Computed values

r2SCAN gives TiAlN (I-4m2) a lattice parameter a of 4.171 Å and a cell length c of 8.144 Å.
rev-vdW-DF2 predicts that a (100) film of Ca2Pd2Bi (about 8 Å thick (on the ordered crystal's own axes)) (remark: doubtful) has a DOS near EF (about ±0.2 eV) of 0.402 states/eV per atom.
PET-OMat-S (machine-learned potential) gives RhCuAl2 (Cmme) a mean atomic volume of 13.5 Å^3/atom.
PBEsol predicts that the (10-10) surface of In (P63/m) (10.1 Å thick film) has an electron work function of 3.98 eV. In the lab, In (tetragonal, In type, I4/mmm) shows a work function of 4.08 eV.
r2SCAN gives a neutral Mg vacancy in Mg2ScPd3 (P4/mmm) (48-atom cell, from the pure elements) an energy of formation of 2.23 eV.
PBEsol gives CsSnBiI4Br2 (Cc) an enthalpy of formation of -1.00 eV atom⁻¹.
r2SCAN gives the (0001) surface of Ir2In3 (P-3m1) (16.5 Å thick film) a mean nearest-neighbor separation of 2.729 Å, a film thickness measured between the outermost atomic centers of 14.91 Å and a shortest interatomic distance of 2.707 Å.
MS-B86bl gives Ca substituting for Mg in Mg2AuIn (P4/mmm) (1 in 16) a DOS near EF (about ±0.4 eV) of 0.344 states/eV per atom.
SCAN+rVV10 predicts that the (11-20) surface of MgCd3STe3 (R3m) (11.2 Å thick film) has a valence band maximum below the vacuum level of 5.70 eV.
r2SCAN gives the (11-20) surface of SrSnS3 (R-3) (13.6 Å thick film) a theoretical band gap of 1.72 eV.
r2SCAN+SOC predicts that neutral Bi on the Mg site (BiMg) (10-fold site) in Mg6AuBi2 (P-62m) (27-site supercell, all Δμ = 0 relative to the elemental phases) (remark: doubtful: it includes the strain energy of another functional's geometry) has an energy of formation of 1.56 eV.
HSE06 gives TiVO4 (C2221) (remark: doubtful) a theoretical band gap of 1.48 eV.